* C1 N3 Nb1 Ti3 (R3m), Mo dopant on a Ti site (site 1 of 3), 1/12 substitution: r2SCAN density of states within about 0.4 eV of the Fermi energy 0.342 states/eV per atom
* δ′-NbN (P63/mmc), neutral H interstitial, 36-atom cell, N-rich: PET-OMAD-S (machine-learned potential) E$_{f}$ 1.01 eV
* Al1 Ga1 La1 O6 Y1 (R3), neutral Y monovacancy, 40-atom supercell, referenced to the pure elements: PBE E$_{f}$ 11.81 eV
* TaNb3Sb4 (Pmm2), neutral Nb-on-Ta antisite, 32-atom cell: HSE06 calculated HOMO-LUMO energy gap ΔE$_{HL}$ 0.000 eV
* WMo3S8 (Pm): PBE+D3(BJ) ρ 5.741 g cm⁻³, average nearest-neighbor distance 2.406 Å, lattice constant a 5.685 Å, length of lattice vector b 3.176 Å, lattice parameter c 11.73 Å, β angle of the conventional unit cell 95.99 deg
* S4 Y2 Zn1 (Fd$\bar{3}$m): PET-OMat-S+D3(BJ) (machine-learned potential) v$_{L}$ (polycrystal) 5.318 km s⁻¹, polycrystalline shear wave velocity 2.690 km s⁻¹, θ$_{D}$ from elastic constants 315.3 K
* WO3 (Pm-3m), N substituting for O, 1 in 24: PBEsol lattice constant a 3.815 Å, average nearest-neighbor distance at the 2-coordinate dopant site 1.919 Å, relative change in mean atomic volume 0.558 %
* AuAg3 (R-3m), (11-20) surface, 5.8 Å film: EAM (force field) surface energy σ 1.09 J m⁻²
* In2Al2PAs3 (Cm), (010) surface, 10.3 Å film: PBE0@PBE calculated minimum direct band gap 2.505 eV
* Br5 Cl3 Nb1 Ta1 (P1): r2SCAN+SOC (remark: doubtful: it includes the strain energy of another functional's geometry) mixing energy relative to Nb$_{2}$Br$_{5}$Cl$_{3}$ and Ta$_{2}$Br$_{5}$Cl$_{3}$ in the Cm structure -3.283 meV/atom
* (100)-oriented calcium copper oxychloride surface (I4/mmm), film 3.8 angstroms in thickness: AM05 density of states within about 0.2 eV of the Fermi energy 0.180 states/eV per atom
* Al3 As2 Ga2 P3 (Imm2): r2SCAN calculated minimum direct band gap 1.963 eV
* alpha-tin monoxide (P4/nmm), two-dimensional crystal, 4-layer-thick film: r2SCAN+D3(BJ) IP 4.34 eV; vs observed: SnO (P4/nmm): ionisation energy 4.65 eV (film, p-type, measured in air, photoelectron spectroscopy in air)
* Pt3TeSe5 (P3m1), Al substituting for Pt (site 2 of 3), 1 in 12: r2SCAN+D3(BJ) substitution energy E$_{sub}$ -1.39 eV
* (010)-oriented Ge4 S1 Sn1 Te4 surface (Cm), film 6.3 angstroms in thickness: PBE surface energy σ 0.29 J m⁻²
* Mg2 N4 Si1 Sn1 (I$\bar{4}$), In dopant on a Mg site (site 1 of 2), 25% In-doped, under +3% (001) epitaxial strain: PBE calculated widest DOS gap near the Fermi level E$_{F}$ 1.383 eV, calculated HOMO-LUMO energy gap ΔE$_{HL}$ 0.000 eV